| Compound | Case | Method | Remark | Percentage contribution of vanadium to the conduction band minimum (CBM) [%] | CBM spin splitting (minority − majority) [eV] |
|---|---|---|---|---|---|
| R3m InGaZnO4 with 11.1% of the Ga atoms replaced by V (1.4×10²¹ cm⁻³) | crystal with separate Ga and Zn layers, neutral dopants in a periodic supercell, undoped r2SCAN lattice parameters, Cs site symmetry, without SOC | HSE06 on r²SCAN geometries | not checked against measurements; another form is close in energy, and other methods may prefer it | 0.8 | 0.013 |